crystal	case	method	remark	result
reaction Al(N(CH3)2)3* → Al(N(CH3)2)2* + N(CH3)2* on Al-terminated θ-CuAl2(001) precovered with 3.3 (Cp) per nm²	slab area 1.83 × 10⁻¹⁴ cm² per cell	harmonic transition-state theory on rev-vdW-DF2	this method missed its lab check on clean surfaces' barriers; the surface itself rearranges; the layer rearranges into a higher form than its reference, and a lower one may exist; the search may have missed a lower arrangement of the layer; may be too fast, as any rise to the separated fragments isn't counted	log10 k_f(200 °C) in s⁻¹ -6.9; log10 k_f(300 °C) in s⁻¹ -3.8; log10 k_f(400 °C) in s⁻¹ -1.6; decadic logarithm of the reactive sticking coefficient at 300 °C in the absence of blocking by the layer -13.5
the reaction CHCOH* → CCOH* + H* on Al/Cu-terminated η2-CuAl(001) (axes b < c < a)	-	harmonic transition-state theory on r²SCAN+rVV10//rev-vdW-DF2	the same calculation in rev-vdW-DF2 missed its lab check on barriers	log10 k_f(200 °C) in s⁻¹ -0.8; log10 k_f(300 °C) in s⁻¹ 1.6; log10 k_f(400 °C) in s⁻¹ 3.3; log10(k_rev/s⁻¹) at 300 °C, per site at unit coverages 4.5; log10 of the reactive uptake coefficient per gas-surface collision at T = 300 °C 0.0
SiH2I2(ads) → SiHI2(ads) + H(ads) on Si-terminated RhSi(011), MnP structure with axes b < a < c, at an F precoverage of 10.1 nm⁻²	slab area 1.58 × 10⁻¹⁴ cm² per cell	harmonic transition-state theory on RPBE//rev-vdW-DF2	the surface itself rearranges; the layer rearranges into a lower form than its reference; the layer has a lower arrangement that the search missed; the barrier may be too high, as the path starts above the reactants' lowest state; counts from the reactant's rearranged layer; the top may be too high, as its layer is in a higher form than the reactant's; may include a further rebuilding of the surface	log10 k_f(200 °C) in s⁻¹ -14.8; log10 k_f(300 °C) in s⁻¹ -10.1; log10 k_f(400 °C) in s⁻¹ -6.7
reaction Ta(HN(CH3)2)(N(CH3)2)4N* → Ta(N(CH3)2)4N* + HN(CH3)2* on N-terminated ε-TaN(10-11)	-	harmonic transition-state theory on optB88-vdW//rev-vdW-DF2	the same calculation in rev-vdW-DF2 missed its lab check on barriers	log10 k_f(200 °C) in s⁻¹ 10.1; log10 k_f(300 °C) in s⁻¹ 10.6; log10 k_f(400 °C) in s⁻¹ 10.9
the reaction Zn(C2H5)2* → Zn(C2H5)* + C2H5* on Rh(111) precovered with 5.0 C2H5 per nm²	1.01 nm² cell	harmonic transition-state theory on r²SCAN+rVV10//rev-vdW-DF2	the same calculation in rev-vdW-DF2 missed its lab check on clean surfaces' barriers; an adsorbed state may be short-lived; only a state on top of the layer, and a chemisorbed one may have been missed; the saddle has no imaginary mode on a rigid slab; getting through the layer probably has a higher barrier; the saddle is mainly another motion than the bond's breaking; the slab's lower magnetic state isn't used; may be too fast, as any rise to the separated fragments isn't counted	log10 k_f(200 °C) in s⁻¹ 13.0; log10 k_f(300 °C) in s⁻¹ 12.7; log10 k_f(400 °C) in s⁻¹ 12.5
the reaction Mo(C6H6)(CO)3* → Mo(CO)3* + C6H6* on Mo(110) precovered with 9.1 CO per nm²	1.75 nm² cell	harmonic transition-state theory on rev-vdW-DF2	this method missed its lab check on clean surfaces' barriers; only an estimate, as no saddle converged; may be too fast, as any rise to the separated fragments isn't counted	log10 k_f(200 °C) in s⁻¹ -45.7; log10 k_f(300 °C) in s⁻¹ -35.4; log10 k_f(400 °C) in s⁻¹ -28.2; decadic logarithm of the reactive sticking coefficient at 300 °C in the absence of blocking by the layer -15.1
SiFN(CH3)2* → N(CH3)2* + SiF* on Co/Si-terminated CoSi2(110)	-	harmonic transition-state theory on RPBE//rev-vdW-DF2	the surface itself rearranges	log10 k_f(200 °C) in s⁻¹ 12.6; log10 k_f(300 °C) in s⁻¹ 12.8; log10 k_f(400 °C) in s⁻¹ 13.0
reaction Ir(MeCp)(cod)* → Ir(MeCp)* + cod* on Ir(211) precovered with 7.7 NH per nm²	1.82 nm² cell, cod: 1,5-cyclooctadiene	harmonic transition-state theory on optB88-vdW//rev-vdW-DF2	the same calculation in rev-vdW-DF2 missed its lab check on clean surfaces' barriers; DFT didn't follow the whole path; may be too fast, as any rise to the separated fragments isn't counted	log10 k_f(200 °C) in s⁻¹ -1.9; log10 k_f(300 °C) in s⁻¹ 0.8; log10 k_f(400 °C) in s⁻¹ 2.8; decadic logarithm of the reactive sticking coefficient at 300 °C in the absence of blocking by the layer -6.4
step MoO2Br2* + SiCl3* → MoO2Br* + SiBrCl3* on the Mo/Si-terminated (110) facet of tetragonal MoSi2	-	harmonic transition-state theory on r²SCAN+rVV10//rev-vdW-DF2	the same calculation in rev-vdW-DF2 missed its lab check on barriers	log₁₀(k_1/s⁻¹), forward step, per site with θ = 1 for each adsorbed reactant, T = 200 °C 4.5; log₁₀(k_1/s⁻¹), forward step, per site with θ = 1 for each adsorbed reactant, T = 300 °C 6.0; log₁₀(k_1/s⁻¹), forward step, per site with θ = 1 for each adsorbed reactant, T = 400 °C 7.0; log10(k_rev/s⁻¹) at 300 °C, per site at unit coverages 10.5
CH3CCHC* → CH2CCHC* + H* on the Al-terminated Ni2Al3(10-11) surface	-	harmonic transition-state theory on rev-vdW-DF2	this method missed its lab check on barriers	log10 k_f(200 °C) in s⁻¹ 2.7; log10 k_f(300 °C) in s⁻¹ 4.4; log10 k_f(400 °C) in s⁻¹ 5.6; log10(k_rev/s⁻¹) at 300 °C, per site at unit coverages 5.3
reaction EtCpH* → (EtCp)* + H* on Ni/Si-terminated NiSi(111) precovered with 1.9 (EtCp) per nm²	1.54 nm² cell, EtCpH: 1-ethylcyclopentadiene	harmonic transition-state theory on optB88-vdW//rev-vdW-DF2	the same calculation in rev-vdW-DF2 missed its lab check on clean surfaces' barriers	log10 k_f(200 °C) in s⁻¹ 9.1; log10 k_f(300 °C) in s⁻¹ 9.9; log10 k_f(400 °C) in s⁻¹ 10.5; log10(k_rev/s⁻¹) at 300 °C, per site at unit coverages 2.3
decomposition of surface-bound CHCHC to surface-bound CHCC and H on Si-terminated ZrSi2(021) (c < a < b)	-	harmonic transition-state theory on optB88-vdW//rev-vdW-DF2	the same calculation in rev-vdW-DF2 missed its lab check on barriers; a much lower path may exist	log10 k_f(200 °C) in s⁻¹ -1.3; log10 k_f(300 °C) in s⁻¹ 1.3; log10 k_f(400 °C) in s⁻¹ 3.1; log10(k_rev/s⁻¹) at 300 °C, per site at unit coverages 1.7
surface step RhCl(CO)2(ads) → RhCl(CO)(ads) + CO(ads) on Al/Rh-terminated RhAl(110) with a preadsorbed CH3CH(CH2)CH3 coverage of 3.0 nm⁻²	slab area 1.01 × 10⁻¹⁴ cm² per cell	harmonic transition-state theory on optB88-vdW//rev-vdW-DF2	the same calculation in rev-vdW-DF2 missed its lab check on clean surfaces' barriers; may be too fast, as any rise to the separated fragments isn't counted	log10 k_f(200 °C) in s⁻¹ 10.1; log10 k_f(300 °C) in s⁻¹ 10.7; log10 k_f(400 °C) in s⁻¹ 11.1; decadic logarithm of the reactive sticking coefficient at 300 °C in the absence of blocking by the layer 0.0
reaction Hf(N(CH3)2)(NH2)(Cp)* → Hf(N(CH3)2)(Cp)* + NH2* on Hf/N-terminated HfN(100)	-	harmonic transition-state theory on optB88-vdW//rev-vdW-DF2	the same calculation in rev-vdW-DF2 missed its lab check on barriers	log10 k_f(200 °C) in s⁻¹ 2.1; log10 k_f(300 °C) in s⁻¹ 4.1; log10 k_f(400 °C) in s⁻¹ 5.5; log10(k_rev/s⁻¹) at 300 °C, per site at unit coverages 8.0
the reaction Al(CH2CHCH2)I* → AlI* + CH2CHCH2* on Al-terminated NiAl(100)	-	harmonic transition-state theory on r²SCAN+rVV10//rev-vdW-DF2	the same calculation in rev-vdW-DF2 missed its lab check on barriers; the saddle has no imaginary mode on a rigid slab; the barrier may be too low, as DFT didn't follow the whole path	log10 k_f(200 °C) in s⁻¹ 11.7; log10 k_f(300 °C) in s⁻¹ 11.9; log10 k_f(400 °C) in s⁻¹ 12.0; log10(k_rev/s⁻¹) at 300 °C, per site at unit coverages 5.1
reaction Co(acac)2* → Co(acac)* + acac* on Co/Si-terminated CoSi(100) precovered with 1.9 acac per nm²	1.56 nm² cell, acac: acetylacetonate	harmonic transition-state theory on rev-vdW-DF2	this method missed its lab check on clean surfaces' barriers; a lower path may have been missed; only an estimate, as no saddle converged; may be too fast, as any rise to the separated fragments isn't counted	log10 k_f(200 °C) in s⁻¹ -15.5; log10 k_f(300 °C) in s⁻¹ -10.8; log10 k_f(400 °C) in s⁻¹ -7.4; decadic logarithm of the reactive sticking coefficient at 300 °C in the absence of blocking by the layer -21.5
reaction Ru(acac)2(CO)2* → Ru(CH3C(O)CC(CH3)O)(acac)(CO)2* + H* on Al-terminated RuAl(100) precovered with 14.9 Al per nm²	1.61 nm² cell, acac: acetylacetonate	harmonic transition-state theory on rev-vdW-DF2	this method missed its lab check on clean surfaces' barriers; the program warned about an electronic state; an adsorbed state may be short-lived; the layer is metastable; may be too fast, as any rise to the separated fragments isn't counted	log10 k_f(200 °C) in s⁻¹ -2.2; log10 k_f(300 °C) in s⁻¹ 0.5; log10 k_f(400 °C) in s⁻¹ 2.3
the reaction H2* → 2 H* on Al/Ir-terminated IrAl(110) precovered with 8.8 CH3 per nm²	1.02 nm² cell	harmonic transition-state theory on optB88-vdW//rev-vdW-DF2	the same calculation in rev-vdW-DF2 missed its lab check on clean surfaces' barriers; the barrier may be too low, as DFT didn't follow the whole path	log10 k_f(200 °C) in s⁻¹ -5.4; log10 k_f(300 °C) in s⁻¹ -2.8; log10 k_f(400 °C) in s⁻¹ -1.0; log10(k_rev/s⁻¹) at 300 °C, per site at unit coverages -3.4; decadic logarithm of the reactive sticking coefficient at 300 °C in the absence of blocking by the layer -14.3
the reaction C2H2* → 2 CH* on Si-terminated Mo3Si(110) precovered with 11.8 N per nm²	1.35 nm² cell	harmonic transition-state theory on RPBE//rev-vdW-DF2	the surface itself rearranges; the layer rearranges into a higher form than its reference, and a lower one may exist; the layer has a lower arrangement that the search missed; the layer rearranges into a lower form than its reference; may include a further rebuilding of the surface	log10 k_f(200 °C) in s⁻¹ 3.1; log10 k_f(300 °C) in s⁻¹ 4.8; log10 k_f(400 °C) in s⁻¹ 6.0; log10(k_rev/s⁻¹) at 300 °C, per site at unit coverages -3.1
the reaction CoCl2* + H* → CoCl* + HCl* on Al/Co-terminated CoAl(110) precovered with 6.6 H per nm²	0.91 nm² cell	harmonic transition-state theory on rev-vdW-DF2	this method missed its lab check on clean surfaces' barriers; only an estimate, as no saddle converged	log₁₀(k_1/s⁻¹), forward step, per site with θ = 1 for each adsorbed reactant, T = 200 °C -0.6; log₁₀(k_1/s⁻¹), forward step, per site with θ = 1 for each adsorbed reactant, T = 300 °C 1.9; log₁₀(k_1/s⁻¹), forward step, per site with θ = 1 for each adsorbed reactant, T = 400 °C 3.7; log10(k_rev/s⁻¹) at 300 °C, per site at unit coverages 10.7
elementary step Pt(CH2CHCH)* + * → Pt* + CH2CHCH* on Pt(111)	-	harmonic transition-state theory on r²SCAN+rVV10//rev-vdW-DF2	the same calculation in rev-vdW-DF2 missed its lab check on barriers	log10 k_f(200 °C) in s⁻¹ 5.8; log10 k_f(300 °C) in s⁻¹ 7.0; log10 k_f(400 °C) in s⁻¹ 7.8; log10(k_rev/s⁻¹) at 300 °C, per site at unit coverages 8.8
reaction Ru(CH2CHCHCH2)(PhEt)* → Ru(cyclo[C(CH2CH2)CHCHCHCHCH])(CH2CHCHCH2)* + H* on Ru(10-15) precovered with 5.9 CO per nm²	1.69 nm² cell, PhEt: ethylbenzene	harmonic transition-state theory on RPBE//rev-vdW-DF2	an adsorbed state may be short-lived; may be too fast, as any rise to the separated fragments isn't counted	log10 k_f(200 °C) in s⁻¹ -4.3; log10 k_f(300 °C) in s⁻¹ -1.5; log10 k_f(400 °C) in s⁻¹ 0.5
dissociation of adsorbed CH3CH(CH3)OH into adsorbed CH3CH(CH3)O and H on Co(0001)	-	harmonic transition-state theory on r²SCAN+rVV10//rev-vdW-DF2	the same calculation in rev-vdW-DF2 missed its lab check on barriers	log10 k_f(200 °C) in s⁻¹ 7.1; log10 k_f(300 °C) in s⁻¹ 8.1; log10 k_f(400 °C) in s⁻¹ 8.9; log10(k_rev/s⁻¹) at 300 °C, per site at unit coverages -2.0; log10 of the reactive uptake coefficient per gas-surface collision at T = 300 °C -1.4
reaction Al(MeCp)Cl* → AlCl* + (MeCp)* on Al-terminated D023-ZrAl3(110)	-	harmonic transition-state theory on rev-vdW-DF2	this method missed its lab check on barriers	log10 k_f(200 °C) in s⁻¹ 8.1; log10 k_f(300 °C) in s⁻¹ 8.9; log10 k_f(400 °C) in s⁻¹ 9.5; log10(k_rev/s⁻¹) at 300 °C, per site at unit coverages 10.5
surface reaction SiHCl3_ad → SiCl3_ad + H_ad on Si-terminated TaSi2(10-12) in the presence of 15.7 coadsorbed F per nm²	slab area 1.53 × 10⁻¹⁴ cm² per cell	harmonic transition-state theory on RPBE//rev-vdW-DF2	the surface itself rearranges; the layer rearranges into a lower form than its reference; the layer has a lower arrangement that the search missed; counts from the reactant's rearranged layer; the top may be too high, as its layer is in a higher form than the reactant's; the search may have missed a lower arrangement of the layer; may include a further rebuilding of the surface; may be too fast, as any rise to the separated fragments isn't counted; the reactant is unbound in this method, so this means little	log10 k_f(200 °C) in s⁻¹ -13.6; log10 k_f(300 °C) in s⁻¹ -9.0; log10 k_f(400 °C) in s⁻¹ -5.8
SiH2Cl2* → SiH2Cl* + Cl* on Si-terminated NbSi2(10-12) with 9.1 Cl nm⁻² preadsorbed	slab area 1.53 × 10⁻¹⁴ cm² per cell	harmonic transition-state theory on RPBE//rev-vdW-DF2	the surface itself rearranges; the layer rearranges into a lower form than its reference; an adsorbed state may be short-lived; it may split as it lands; the layer has a lower arrangement that the search missed; counts from the reactant's rearranged layer; the top may be too high, as its layer is in a higher form than the reactant's; the search may have missed a lower arrangement of the layer; may include a further rebuilding of the surface; only an estimate, as no saddle converged; the reactant is unbound in this method, so this means little	log10 k_f(200 °C) in s⁻¹ -20.6; log10 k_f(300 °C) in s⁻¹ -15.2; log10 k_f(400 °C) in s⁻¹ -11.5